Computed values

r²SCAN run on α-Na2NpO4 finished: conduction-band effective mass = 5.80 m_e
r²SCAN run on Li9Al4 (C2/m, #12) finished: average QTAIM charge of Li = 0.84 e, average QTAIM charge of Al = -1.88 e
r²SCAN run on Sc2HfZn6 (P6/mmm, #191) (remark: metallic, and in good metals electrons carry most of the heat) finished: Pugh's ratio B/G = 1.46, longitudinal sound velocity vL = 5.08 km/s, transverse elastic wave velocity vt = 3.04 km/s, mean acoustic wave velocity = 3.36 km/s, Debye temp. = 390 K, κ_min = 0.94 W/mK
HSE run on samarium disilicate (P21/c, #14) (remark: 4f levels left out) finished: theoretical direct band gap = 6.50 eV
GW (G₀W₀@r²SCAN) run on BaAuF6 (P-1, #2) finished: theoretical direct band gap = 3.64 eV, quasiparticle weight at the valence band maximum = 0.74, quasiparticle weight at the conduction band minimum = 0.75
r²SCAN run on Zr3AuS (Cmcm, #63) finished: plasma energy = 2.83 eV, r.m.s. Fermi speed = 2.67 ×10⁵ m/s, ρ0 × λ = 18.2 ×10⁻¹⁶ Ω m², smallest intraband plasma frequency = 1.92 eV, ωp,max = 3.75 eV, ρ × λ (best axis) = 11.5 ×10⁻¹⁶ Ω m²
r²SCAN run on Cs2Pb(NO3)2Cl2 (I41/amd, #141) finished: effective mass of electrons in the (001) plane = 2.3 m_e
r²SCAN run on Sc2IrGa (P4/mmm, #123) (remark: elastically unstable) finished: mass per unit volume = 8.29 g/cm3
r²SCAN run on Y2CrPt4Ge3 (P-4m2) finished: 4s orbital population per Ge atom (occupied states) = 1.4, band center ε_4s − EF of occupied Ge states = -9.62 eV, 4p orbital population per Ge atom (occupied states) = 3.0, band center ε_4p − EF of occupied Ge states = -4.09 eV
r²SCAN run on Pd2AuGa2 (P4/mbm, #127) finished: ⟨V_Bader⟩(Pd) = 16.7 Å^3, ⟨V_Bader⟩(Au) = 19.9 Å^3, ⟨V_Bader⟩(Ga) = 11.8 Å^3
HSE run on SrHf4Se8 (R-3m, #166) finished: theoretical band gap = 0.00 eV
r²SCAN run on Sr2LaPd9 (P63/mmc, #194) finished: unscreened free-carrier plasma energy ħω_p = 2.69 eV, unscreened plasma energy (minimum over polarisation directions) = 2.62 eV, lowest plasmon energy = 8.70 eV, localised surface plasmon Q factor (−ε1/ε2) for 633 nm light = 0.09, solar energy absorption of an opaque layer = 43 %, daylight transmission at 10 nm thickness = 24 %